First-principles data

LAK ΔSCF on r2SCAN geometries predicts that an In atom (with a share of the trapped electrons; neighbours O at 2.13, 2.14 and 2.15 Å; nearest metal Ga at 2.64 Å; 2.62 Å from the defect) at interstitial H (charge -1; as a hydroxyl; nearest metals Zn at 2.5 Å, Ga at 2.5 Å, In at 2.6 Å, In at 2.7 Å and Zn at 3.0 Å) in low-density a-InGaZnO₄ model with ρ = 5.24 g·cm⁻³ (remark: not checked against measurements; a learned potential made the glass; metals trap two of the electrons, and in HSE06 such forms are almost never as stable as charge +1; includes a lasting rearrangement of the glass; without the cell's charged background, about 0.2 eV higher per unit of positive charge) has a ΔE_B(In 3d) with respect to the pristine-film In average of -0.06 eV.